DFT results

compound & space group & system & functional & remark & result & measured \\
\hline
Ta2W2VC5 & I4/mmm & (110) surface, 6.5 Å film & HISS & - & work function 3.99 eV & - \\
YCo$_2$Ge$_2$ & Cmme & Zn$_\text{Co}$ defect (5-fold site), 1 out of 12 & DFT (PBEsol) & - & substitution energy 0.40 eV & - \\
Zr$_2$CrTi$_2$Mn & Cmcm & - & BLYP & doubtful: it includes the strain energy of another functional's geometry & energy of formation -0.04 eV/atom & - \\
MgZr$_3$Ti$_2$ & P4/mmm & Ag$_\text{Mg}$ defect, 1 out of 4 & DFT (PBEsol) & - & density of states within about 0.4 eV of the Fermi level 1.136 states/eV per atom & - \\
LaY$_2$ScP$_4$ & P2/m & neutral Sc$_\text{i}$ defect, supercell of 32 atoms & r²SCAN+SOC & - & density of states within about 0.4 eV of the Fermi level 0.246 states/eV per atom & - \\
RhPdAs & - & (10$\bar{1}$0)-oriented film, roughly 11 angstroms thick, using the ordered phase's crystallographic axes, outermost palladium atoms replaced by platinum & DFT (PBEsol) & - & mean distance to the nearest neighbour 2.433 Å; height between the outermost atoms 9.507 Å; distance from a replaced site to the nearest atom of the rest of the film 2.437 Å & - \\
Mg$_2$La$_4$IrRh$_5$Ga$_8$ & Fmm2 & - & DFT (PBEsol) & - & energy of formation -0.66 eV/atom & - \\
TiS$_2$I$_2$ & - & Hf$_\text{Ti}$ defect in a sheet, 1 out of 8 & TASK & - & ionization energy 6.19 eV & - \\
HfNbCSn & P6$_3$mc & - & MACE-MPA-0 (machine-learned potential) & - & elastic constant C44 99.42 GPa; Poisson's ratio (Hill average) 0.276; longitudinal speed of sound in a polycrystal 5.511 km/s; transverse speed of sound in a polycrystal 3.064 km/s; elastic Debye temperature 396.6 K & - \\
InGaZnO$_4$ & R3m & Pt$_\text{In}$ defect, 1 out of 4 & M06-SX & doubtful: the moment doesn't fit the electron count, so bands are partly filled on this k-mesh & theoretical widest gap near the Fermi level 3.062 eV; theoretical gap between filled and empty levels 0.000 eV; net spin moment of the cell 0.750 μB; largest spin moment on one atom 0.549 μB & undoped InGaZnO4 (phase not stated): band gap = 3.4 eV \\
Ag2SiTe3 & Cmc21 & (010) surface, 11.4 Å film & WC & doubtful: it includes the strain energy of another functional's geometry & surface energy 0.22 J/m2 & - \\
SrCuMnSe3 & Cmcm & - & HSE06 hybrid DFT & - & net moment 0.67 μB/atom & - \\
(11$\bar{2}$0)-oriented Zn$_4$S$_3$Te surface & R3m & t$_{film}$ = 9.8 Å & r2SCAN meta-GGA & - & surface energy 0.33 J/m2 & - \\
(010)-oriented AuCuSn$_3$ surface & P$\bar{1}$ & t$_{film}$ = 13.8 Å & r2SCAN meta-GGA & doubtful: it includes the strain energy of another functional's geometry & surface energy 0.33 J/m2 & - \\
ThC & - & (001)-oriented film, approximately 8 Å thick, with Zr on the outermost Th sites & DFT (PBEsol) & - & theoretical band gap 0.00 eV & - \\
TaZn$_3$ & P4/mmm & Cu$_\text{Zn}$ defect (next to 4 Ta and 8 Zn), 1 out of 24 & PET-MAD-S 1.6 (machine-learned potential) & - & substitution energy -0.02 eV & - \\
Ag$_2$Cu$_3$ & I4/mmm & - & HSE06 hybrid DFT & doubtful: it includes the strain energy of another functional's geometry & energy of formation 0.06 eV/atom & - \\
La$_9$Al$_3$O$_2$ & P$\bar{3}$m1 & F$_\text{O}$ defect, 1 out of 4 & r2SCAN meta-GGA & - & substitution energy 0.82 eV & - \\
(100)-oriented stannite-type Cu$_2$HgSiTe$_4$ surface & - & t$_{film}$ = 12.2 Å & HSE06 hybrid DFT & - & theoretical band gap 0.38 eV & - \\
ScIr$_2$In & P4/mmm & - & DFT (PBEsol) & - & density of states within about 0.4 eV of the Fermi level 0.228 states/eV per atom & - \\
NaAgZn$_2$In$_2$S$_6$ & Pm & - & r2SCAN meta-GGA & - & volume 23.4 Å³/atom & - \\
HfNb$_2$AlC$_2$ & P6$_3$/mmc & neutral O$_\text{i}$ defect, relative to the pure elements, supercell of 48 atoms & SevenNet-0 (machine-learned potential) & - & defect formation energy -1.44 eV & - \\
(100)-oriented TiTa$_2$W$_8$ surface & C2/m & t$_{film}$ = 15.6 Å & HSE06 hybrid DFT & - & density of states within about 0.2 eV of the Fermi level 0.483 states/eV per atom & - \\
D019 Ti$_3$In & - & Nb$_\text{In}$ defect, 1 out of 6 & DFT (PBEsol) & - & density of states within about 0.4 eV of the Fermi level 1.246 states/eV per atom & - \\
CoCu$_6$Al$_3$ & P3m1 & - & HSE06 hybrid DFT & - & density of states within about 0.4 eV of the Fermi level 0.247 states/eV per atom; spin polarisation near the Fermi level -10.51 %; largest spin moment on one atom 1.711 μB & - \\
(11$\bar{2}$0)-oriented TiNbNi$_2$Zn$_2$ surface & P$\bar{3}$m1 & t$_{film}$ = 8.5 Å & PET-OMat-S (machine-learned potential) & - & surface energy 1.86 J/m2 & - \\
TaW$_2$ & I4/mmm & - & OFR2 & - & density of states within about 0.4 eV of the Fermi level 0.441 states/eV per atom & - \\
(10$\bar{1}$1)-oriented PtCu$_6$ surface & R$\bar{3}$m & t$_{film}$ = 6.9 Å & r2SCAN meta-GGA & - & theoretical band gap 0.00 eV & - \\
NbPdZn$_2$ & - & (110)-oriented film, roughly 8 angstroms thick, using the ordered phase's crystallographic axes, outermost niobium atoms replaced by tantalum & r2SCAN meta-GGA & - & work function 4.44 eV & - \\
Ca$_5$InGa$_2$ & Fmmm & neutral In$_\text{i}$ defect, relative to the pure elements, supercell of 32 atoms & DFT-LDA & doubtful: it includes the strain energy of another functional's geometry & defect formation energy 0.03 eV & - \\
Ge$_3$N$_4$ & I4$_1$/amd & Zn$_\text{Ge}$ defect (4-fold site), 1 out of 12 & BLYP & doubtful: the moment doesn't fit the electron count, so bands are partly filled on this k-mesh & net spin moment of the cell 0.886 μB; largest spin moment on one atom 0.112 μB & - \\
Ba2CN2Br2 & C2/m & S substituting for Br, 1 in 8 & TM & - & net spin moment of the cell 1 μB; largest spin moment on one atom 0.430 μB & - \\